DFT results

Lu-doped layered hexagonal AlN (33.3% of cation sites, layers held flat), clamped to the wurtzite phase's (0001) plane at 0% biaxial strain, one quasi-random Al32Lu16N48 cell / DFT-PBEsol (remark: the same calculation in HSE06 missed its lab check) / calculated band gap (counting any defect levels) 1.32 eV
zinc blende GaN with Dy on 16.7% of the cation sites, stress-free, one quasi-random Ga40Dy8N48 cell / HSE06 on r2SCAN+rVV10 geometries (remark: this method missed its lab check; 4f levels left out) / calculated band gap (counting any defect levels) 3.06 eV
monoclinic Hf0.5Zr0.5O2, space group P21/c, with Si substituted on 6.25% of the cation sublattice, clamped to the polar phase's (001) plane at +3% biaxial strain, in its own lowest orientation, one quasi-random Hf15Zr15Si2O64 cell / HSE06 on r2SCAN+rVV10 geometries (remark: not checked against measurements) / calculated band gap (counting any defect levels) 5.43 eV
wurtzite AlN alloyed with Lu at 16.7% of the cation sites, (0001) film at +1% biaxial strain, one quasi-random Al40Lu8N48 cell, lowest unconstrained path found for polarization reversal in 48 formula units / HSE06 on r2SCAN+rVV10 geometries / calculated band gap (at the transition state) 4.27 eV
wurtzite Al0.67Sc0.33N with Si on 8.33% of the cation sites and C on 8.33% of the anion sites, stress-free, one quasi-random Al28Sc16Si4C4N44 cell / DFT (LDA) (remark: the same calculation in HSE06 missed its lab check) / calculated band gap (counting any defect levels) 1.88 eV
180° ferroelectric domain wall parallel to (010) in the polar orthorhombic (Pca2_1) phase of Hf0.5Zr0.5O2, with the tetragonal pattern kept and the polar layers in register, cations ordered in planes that alternate along c, at -3% biaxial strain across the polar axis / r2SCAN+rVV10 (remark: not checked against measurements) / calculated band gap (of a single domain, on the supercell's k-mesh) 4.49 eV / calculated band gap (with the walls, on the supercell's k-mesh) 4.36 eV / valence band edge relative to a single domain's 0.14 eV / conduction band edge relative to a single domain's 0.01 eV
antipolar orthorhombic (Pbca) Hf0.5Zr0.5O2 with Al on 3.12% of the cation sites, Ga on 3.12% of the cation sites and compensating vacancies on 1.56% of the O sites, stress-free, one quasi-random Hf15Zr15AlGaO63 cell / HSE06 on r2SCAN+rVV10 geometries (remark: not checked against measurements) / calculated band gap (counting any defect levels) 5.30 eV
Mn-doped monoclinic HfO2 (P21/c) with Mn on 9.38% of cation sites and charge-compensating vacancies on 4.69% of O sites, stress-free, one quasi-random Hf29Mn3O61 cell / DFT (LDA) (remark: not checked against measurements) / calculated band gap (counting any defect levels) 0.69 eV
Sc-doped zinc-blende GaN (12.5% of cations replaced), stress-free, one quasi-random Ga42Sc6N48 cell / DFT-PBEsol (remark: the same calculation in HSE06 missed its lab check) / calculated band gap (counting any defect levels) 2.09 eV
La-doped layered hexagonal Al0.67Sc0.33N (8.33% of cation sites, layers held flat), clamped to the wurtzite phase's (0001) plane at -2% biaxial strain, one quasi-random Al28Sc16La4N48 cell / HSE06 on r2SCAN+rVV10 geometries (remark: this method missed its lab check) / calculated band gap (counting any defect levels) 2.09 eV
Pca2₁ ZrO2 with 6.25% Ce on the cation sites, clamped to the polar phase's (111) plane at -2% biaxial strain, in its own lowest orientation, one quasi-random Zr30Ce2O64 cell / r2SCAN+rVV10 (remark: not checked against measurements) / calculated band gap (counting any defect levels) 2.45 eV
monoclinic (P21/c) HfO2 with La on 6.25% of the cation sites and compensating vacancies on 1.56% of the O sites, clamped to the polar phase's (001) plane at -2% biaxial strain, in its own lowest orientation, one quasi-random Hf30La2O63 cell / DFT-r2SCAN (remark: not checked against measurements) / calculated band gap (counting any defect levels) 4.17 eV
ZnO / RPBE//rev-vdW-DF2 (remark: has imaginary modes; on a k-mesh that can miss the band edges) / calculated band gap 0.89 eV; vs expt.: band gap = 3.37 eV (300 K)
monoclinic (P21/c) Hf0.5Zr0.5O2 where La and Ce occupy 12.5% and 6.25% of the cation sites and compensating vacancies occupy 3.12% of the O sites, stress-free, one quasi-random Hf13Zr13La4Ce2O62 cell / DFT-HSE06 (remark: not checked against measurements) / calculated band gap (counting any defect levels) 3.93 eV
TiO2 in the anatase structure with Ti-site substitution of 1 Hf per 8 f.u., (101) film at 0% biaxial strain, space group P-42m / HSE06 on r2SCAN+rVV10 geometries (remark: not checked against measurements) / calculated band gap 3.69 eV
Pca2₁ Hf0.5Zr0.5O2 with 3.12% Mn on cation sites, compensated by vacancies on 1.56% of O sites, stress-free, one quasi-random Zr16Hf15MnO63 cell / HSE06 on r2SCAN+rVV10 geometries (remark: not checked against measurements) / calculated band gap (counting any defect levels) 3.62 eV